Computed values

## 3R-MoSe2, (0001) biaxial strain, ε_∥ = +1.5%, ε_⊥ = 0
GFN1-xTB (tight binding) results
remark: doubtful: it relaxed to a cell whose proportions differ from the given one's by over 8%
lowest zone-center optical phonon frequency (negative if imaginary): 127.8 cm^-1

## WReS2Te2 in P-6m2, hexagonal
DFT (PBE) results
DOS within ~0.2 eV of E_F: 0.338 states/eV per atom